First-principles data

At the LAK ΔSCF on r2SCAN geometries level, an O atom (neighbours Ga at 1.82 Å (which has 3 O), Ga at 1.87 Å (4 O), In at 2.38 Å (5 O); 2.36 Å from the defect) at an O vacancy holding one H (charge +1; as H on metal; the missing O was bonded to 1 In and 2 Ga; nearest metals Ga at 1.9 Å, In at 2.1 Å, Ga at 2.4 Å, Zn at 2.8 Å and In at 3.6 Å) in amorphous In-Ga-Zn-O (In:Ga:Zn = 1:2:1) (remark: not checked against measurements; a learned potential made the glass; without the cell's charged background, about 0.2 eV higher per unit of positive charge) shows an O 1s core-level binding energy shift relative to the O average in the defect-free film of 0.78 eV.